At the PBEsol level, the band of the antisymmetric C-H stretch of CH3 bonded to C (8 modes per cell) at the reacting site after the step O-SiMe3* + [AlMe2(OiPr)]2 → O-Al2Me3(OiPr)2* + SiMe4 (earlier: SiMe3(NMe2) binds at O-H and loses NMe2 as HNMe2) on SiO$_2$(101) (α-cristobalite, 4.9 single silanols/nm²) (1.6 nm² cell) (remark: not checked against measurements; the product may have lower forms; rough, from few k-points) shows an infrared intensity (per cell, summed over both in-plane directions) of 72 km/mol.